With r²SCAN+rVV10, we obtain for a free-standing Hf₀.₅Zr₀.₅O₂ slab (parent phase: tetragonal P42/nmc, orientation: (001), cation layers: 6) (indices in the a, b, c = 3.6, 3.6, 5.2 Å setting, Hf/Zr alternating plane by plane, after adsorption of 3 H₂O per side per 26 Å² cell) (remark: not checked against measurements; the film left that phase as it relaxed, and what it became depends on the search) an effective co-ordination number of cation layer 1, counting inwards from each face and averaging the two of 6.8, an effective co-ordination number of cation layer 2, counting inwards from each face and averaging the two of 6.7 and an effective co-ordination number of cation layer 3, counting inwards from each face and averaging the two of 6.7.
With r²SCAN+rVV10, we obtain for a free-standing (011) film of 8 cation layers cut from polar orthorhombic (Pca21) HfO2 (polar axis c, with 3 H2O taken up on each face and 1 × (H⁺ taken off on the positive face and H⁺ added on the negative face) per 37 Å² cell) (remark: not checked against measurements) a layer-resolved ECoN, cation layer 1 from the positive (P+) polar surface of 6.4, a layer-resolved ECoN, cation layer 2 from the positive (P+) polar surface of 6.9, a layer-resolved ECoN, cation layer 3 from the positive (P+) polar surface of 6.8, a layer-resolved ECoN, cation layer 4 from the positive (P+) polar surface of 6.8, a layer-resolved ECoN, cation layer 5 from the positive (P+) polar surface of 6.8 and a layer-resolved ECoN, cation layer 6 from the positive (P+) polar surface of 6.8.
With r²SCAN+rVV10, we obtain for an unsupported 6-cation-layer ZrO₂ (010) slab cleaved from the antipolar Pbca phase (H₂O adsorbed on both surfaces at 2 per 51 Å² each, indexed to lattice parameters 10.1, 5.3 and 5.1 Å) (remark: not checked against measurements) an effective co-ordination number of cation layer 1, counting inwards from each face and averaging the two of 6.2, an effective co-ordination number of cation layer 2, counting inwards from each face and averaging the two of 6.8 and an effective co-ordination number of cation layer 3, counting inwards from each face and averaging the two of 6.8.
With r²SCAN+rVV10, we obtain for a (0001) slab in vacuum with 2 cation layers cleaved from bulk wurtzite AlN (space group P6_3mc) (2×2 cell, with 1 × (N³⁻ added on the positive face and N³⁻ taken off on the negative face) per 33 Å² cell, faces named by its polarization as cut) (remark: not checked against measurements; the film left that phase as it relaxed, and what it became depends on the search; the phase may yet survive in DFT) a layer-resolved ECoN, cation layer 1 from the positive (P+) polar surface of 3.7 and a layer-resolved ECoN, cation layer 2 from the positive (P+) polar surface of 3.2.
With r²SCAN+rVV10, we obtain for a free-standing (100) film of 5 cation layers cut from body-centred tetragonal (P42/mnm) ZnO (indexed on a 5.5 × 5.5 × 3.3 Å cell, bare) (remark: not checked against measurements) an effective co-ordination number of cation layer 1, counting inwards from each face and averaging the two of 3.4, an effective co-ordination number of cation layer 2, counting inwards from each face and averaging the two of 3.9 and an effective co-ordination number of cation layer 3, counting inwards from each face and averaging the two of 3.9.
With r²SCAN+rVV10, we obtain for a theta-Al₂O₃ (001) slab model (space group C2/m, 6 cation layers, no substrate) (indexed with a = 11.8 Å, b = 2.9 Å, c = 5.6 Å, slab cell relaxed in plane, per-area values normalized to the as-cut area, no adsorbates) (remark: not checked against measurements; the film left that phase as it relaxed, and what it became depends on the search) an effective co-ordination number of cation layer 1, counting inwards from each face and averaging the two of 3.9, an effective co-ordination number of cation layer 2, counting inwards from each face and averaging the two of 4.7 and an effective co-ordination number of cation layer 3, counting inwards from each face and averaging the two of 5.0.
Calculations on a free-standing (210) film of 9 cation layers cut from rock salt (Fm-3m) MgO (bare) with r²SCAN+rVV10 (remark: not checked against measurements) yield an effective co-ordination number of cation layer 1, counting inwards from each face and averaging the two of 3.9, an effective co-ordination number of cation layer 2, counting inwards from each face and averaging the two of 4.9, an effective co-ordination number of cation layer 3, counting inwards from each face and averaging the two of 5.8, an effective co-ordination number of cation layer 4, counting inwards from each face and averaging the two of 5.9 and an effective co-ordination number of cation layer 5, counting inwards from each face and averaging the two of 5.9.
Calculations on a free-standing (110) film of 4 cation layers cut from rutile (P42/mnm) GeO2 (bare) with r²SCAN+rVV10 (remark: not checked against measurements) yield an effective co-ordination number of cation layer 1, counting inwards from each face and averaging the two of 5.3 and an effective co-ordination number of cation layer 2, counting inwards from each face and averaging the two of 5.9.
With r²SCAN+rVV10, we obtain for a free-standing fluorite (Fm-3m) CeO₂(110) slab with 8 cation layers (double-sided H₂O adsorption, 6 per side per 42 Å² cell) (remark: not checked against measurements) an effective co-ordination number of cation layer 1, counting inwards from each face and averaging the two of 7.4, an effective co-ordination number of cation layer 2, counting inwards from each face and averaging the two of 7.9, an effective co-ordination number of cation layer 3, counting inwards from each face and averaging the two of 8.0 and an effective co-ordination number of cation layer 4, counting inwards from each face and averaging the two of 8.0.
With r²SCAN+rVV10, we obtain for anatase TiO₂ (112) (bulk I41/amd, free-standing slab, 6 cation layers) (double-sided H₂O adsorption, 4 per side per 29 Å² cell) (remark: not checked against measurements) an effective co-ordination number of cation layer 1, counting inwards from each face and averaging the two of 5.6, an effective co-ordination number of cation layer 2, counting inwards from each face and averaging the two of 5.9 and an effective co-ordination number of cation layer 3, counting inwards from each face and averaging the two of 6.0.